Crystal; Symmetry; Case; Method; Result
trigonal HfS2; #164; on the lattice of HfSe2; r2SCAN+D3(BJ); "average nearest-neighbour interatomic distance 2.566 Å; mean S-site bond distance (CN = 3) 2.566 Å"
hexagonal TaNbS4; #187; +2.4% biaxial strain in the (0001) plane, other dimensions held; rVV10; "average nearest-neighbour interatomic distance 2.524 Å; minimum first-shell coordination distance d_min of Ta 2.524 Å; d_max from Ta to its first coordination shell 2.524 Å"
In2TeSe; -; sheet, +2.25% biaxial strain in its plane; r2SCAN meta-GGA; "average nearest-neighbour interatomic distance 2.768 Å; distance between the outermost atomic planes 5.320 Å; minimum first-shell coordination distance d_min of Se 2.716 Å; d_max from Se to its first coordination shell 2.716 Å"
monoclinic La2NiSnO6; #14; +1.5% biaxial strain in the (001) plane, other dimensions held; DFT (PBE); "average nearest-neighbour interatomic distance 2.174 Å; minimum first-shell coordination distance d_min of O 2.102 Å; d_max from O to its first coordination shell 2.169 Å"
tetragonal CdSnO2; #99; on the lattice of MgSnO2; PBE+D3(BJ); "average nearest-neighbour interatomic distance 2.194 Å; mean Cd-site bond distance (CN = 4) 2.230 Å"
tetragonal MnFeCu3Ni3; #115; on the lattice of MnFePd3Ni3; DFT (PBEsol); "average nearest-neighbour interatomic distance 2.586 Å; mean Cu-site bond distance (CN = 12) 2.601 Å"
HfVRe; Imma; +4.5% shear strain between [001] and [100]; DFT (PBEsol); "average nearest-neighbour interatomic distance 2.689 Å; minimum first-shell coordination distance d_min of V 2.539 Å; d_max from V to its first coordination shell 2.621 Å"
Fe3Co5B4; Amm2; +3% uniaxial strain along [010], other dimensions held; DFT (PBE); "average nearest-neighbour interatomic distance 2.110 Å; minimum first-shell coordination distance d_min of Fe 2.149 Å; d_max from Fe to its first coordination shell 2.768 Å"
monoclinic LaLuTa2O8; #3; on the lattice of YLuTa2O8; r2SCAN meta-GGA; "average nearest-neighbour interatomic distance 1.969 Å; mean La-site bond distance (CN = 8) 2.415 Å"
rhombohedral TiBiFe2O6; #146; +2% biaxial strain in the (0001) plane, other dimensions held; DFT (PBEsol); "average nearest-neighbour interatomic distance 2.005 Å; minimum first-shell coordination distance d_min of Bi 2.308 Å; d_max from Bi to its first coordination shell 2.462 Å"
ZrNCl; -; ultrathin sheet, +1.5% uniaxial strain in its plane, at right angles to a shortest lattice vector; r2SCAN meta-GGA; "average nearest-neighbour interatomic distance 2.342 Å; distance between the outermost atomic planes 6.205 Å; minimum first-shell coordination distance d_min of Zr 2.139 Å; d_max from Zr to its first coordination shell 2.160 Å; in-plane strain perpendicular to the loading direction -0.604 %"
trigonal InGaBAs3; #156; on the lattice of InGaBP3; DFT (PBEsol); "average nearest-neighbour interatomic distance 2.214 Å; As-site bond distance averaged over the first neighbor shell 2.289 Å"
trigonal TiSiC2; #156; on the lattice of HfSiC2; DFT (PBEsol); "average nearest-neighbour interatomic distance 2.000 Å; mean Ti-site bond distance (CN = 4) 2.076 Å"
CrMn2AlN; P4/mmm; on the lattice of CrMn2GaN; DFT-LDA; "average nearest-neighbour interatomic distance 1.999 Å; mean Al-site bond distance (CN = 12) 2.625 Å"
rhombohedral SiGe; #166; on the lattice of SiSn; DFT (PBEsol); "average nearest-neighbour interatomic distance 2.547 Å; mean Ge-site bond distance (CN = 4) 2.616 Å"
monoclinic ScAlN2; #12; +3% shear strain between [010] and [100]; DFT (PBEsol); "average nearest-neighbour interatomic distance 2.073 Å; minimum first-shell coordination distance d_min of Al 2.024 Å; d_max from Al to its first coordination shell 2.184 Å"
hexagonal CaPd5; #191; on the lattice of CaCu5; DFT (PBE); "average nearest-neighbour interatomic distance 2.581 Å; Pd-site bond distance averaged over the first neighbor shell 2.525 Å"
Ga3AlN4; Pm; -3% biaxial strain in the (001) plane, other dimensions held; DFT (PBEsol); "average nearest-neighbour interatomic distance 1.881 Å; minimum first-shell coordination distance d_min of Ga 1.898 Å; d_max from Ga to its first coordination shell 1.923 Å"
tetragonal KLaMg2O4; #123; +3% biaxial strain in the (001) plane, other dimensions held; DFT (PBEsol); "average nearest-neighbour interatomic distance 2.249 Å; minimum first-shell coordination distance d_min of Mg 2.084 Å; d_max from Mg to its first coordination shell 2.084 Å"
WReTe4; -; sheet; DFT (PBE); "average nearest-neighbour interatomic distance 2.705 Å; distance between the outermost atomic planes 4.048 Å; lattice parameter a 3.409 Å; lattice parameter b 6.270 Å; mean Re-site bond distance (CN = 6) 2.723 Å"
cubic CoSi; #198; on the lattice of RhSi; r2SCAN meta-GGA; "average nearest-neighbour interatomic distance 2.299 Å; mean Co-site bond distance (CN = 7) 2.524 Å"
tetragonal SrHBr; #129; on the lattice of SrHI; PBE+D3(BJ); "average nearest-neighbour interatomic distance 2.796 Å; mean Br-site bond distance (CN = 8) 3.342 Å"
tetragonal TaGeSi; #107; on the lattice of MoGeSi; DFT (PBE); "average nearest-neighbour interatomic distance 2.669 Å; mean Ta-site bond distance (CN = 10) 2.684 Å"
GeSe; -; ultrathin sheet, +1.6% biaxial strain in its plane; DFT (PBEsol); "average nearest-neighbour interatomic distance 2.499 Å; distance between the outermost atomic planes 2.607 Å; minimum first-shell coordination distance d_min of Ge 2.499 Å; d_max from Ge to its first coordination shell 2.676 Å"
tetragonal SrPbTi2O6; #123; +2.4% biaxial strain in the (001) plane, other dimensions held; DFT (PBE); "average nearest-neighbour interatomic distance 2.163 Å; minimum first-shell coordination distance d_min of Ti 1.965 Å; d_max from Ti to its first coordination shell 2.023 Å"
trigonal LaBiAl2O6; #164; on the lattice of LaYAl2O6; DFT (PBE); "average nearest-neighbour interatomic distance 1.947 Å; mean Bi-site bond distance (CN = 6) 2.348 Å"
monoclinic AlCu; #11; +2% biaxial strain in the (010) plane, other dimensions held; DFT (PBEsol); "average nearest-neighbour interatomic distance 2.541 Å; minimum first-shell coordination distance d_min of Al 2.530 Å; d_max from Al to its first coordination shell 2.987 Å"
hexagonal GeSi4C7; #174; +2.25% shear strain between [11-20] and [1-100]; PBE+D3(BJ); "average nearest-neighbour interatomic distance 1.671 Å; minimum first-shell coordination distance d_min of Ge 1.935 Å; d_max from Ge to its first coordination shell 1.959 Å"
hexagonal CrTaS4; #187; on the lattice of CrTaSe4; rev-vdW-DF2; "average nearest-neighbour interatomic distance 2.432 Å; mean S-site bond distance (CN = 3) 2.432 Å"
monoclinic RuIr3O8; #12; +1.5% shear strain between [001] and [100]; r2SCAN meta-GGA; "average nearest-neighbour interatomic distance 1.961 Å; minimum first-shell coordination distance d_min of Ir 1.954 Å; d_max from Ir to its first coordination shell 2.013 Å"
orthorhombic MgZnGeO4; #74; +2% uniaxial strain along [100], other dimensions held; DFT (PBEsol); "average nearest-neighbour interatomic distance 1.948 Å; minimum first-shell coordination distance d_min of O 1.872 Å; d_max from O to its first coordination shell 2.159 Å"
NaSr2O6Br; Fm-3m; on the lattice of NaSr2O6I; DFT (PBEsol); "average nearest-neighbour interatomic distance 2.063 Å; mean Br-site bond distance (CN = 6) 1.804 Å"